compound & symmetry & method & orientationally averaged effective hole mass (harmonic average) [m₀] & excess enthalpy over a mechanical mixture of R3c LiTaO$_3$ and R3c LiNbO$_3$ [meV atom⁻¹] \\
\hline
rhombohedral Li$_4$TaNb$_3$O$_{12}$ & R3 & DFT-PBE & 2.048 & 1.624 \\